Within r²SCAN, an O atom (bonded to 1 Ga and 2 Zn; 3.26 Å from the defect) at an O vacancy holding one H (charge -1; as H on metal; the missing O was bonded to 1 In, 1 Ga and 1 Zn; nearest metals In at 2.0 Å, Zn at 2.0 Å, Ga at 2.0 Å, Ga at 3.0 Å and Zn at 3.7 Å) in InGaZnO4 in a low-density amorphous state at 4.75 g/cm³ (remark: such values missed their lab check; a learned potential made the glass; it may ionize in a larger cell; metals trap two of the electrons, and in HSE06 such forms are almost never as stable as charge +1) is found to have a C_Q(¹⁷O) of 5.58 MHz and an electric-field-gradient (EFG) asymmetry η of 0.20.